According to PBEsol, Cd replacing Ag (next to 8 Ag, 2 Al and 2 In) in ordered Ag₃In₀.₅Al₀.₅ (P4/mmm) (1 in 24) has an average DOS within approximately ±0.4 eV of the Fermi level of 0.285 states/eV per atom.

At the PBEsol level, Hg replacing Ga in LaAuGa₂Al₄ (P4/mmm) (1 in 8) shows a ΔE_sub of 0.08 eV.

At the SCAN level, a neutral Ag interstitial in Au2Ag (I41/amd) (24-atom cell, Ag-rich) (remark: doubtful: it includes the strain energy of another functional's geometry) shows an energy of formation of 3.32 eV.

According to PBEsol, CaH4O2BrCl (Cm) has an atomic volume of 17.4 Å³/atom.